Simulation summary

compound  system  theory  average length of the bonds undergoing the stretching vibration [Å]
α-cristobalite SiO₂(101) with a single-silanol density of 4.9 nm⁻²  band of the O-H stretch of weakly hydrogen-bonded OH bonded to Si (2 modes per cell) at the reacting site before the step O-HfCl3* + H2O2 → O-HfCl2(OOH)* + HCl (earlier: HfCl4 binds at O-H and loses Cl as HCl), lateral cell size 1.6 nm²  PBEsol  0.978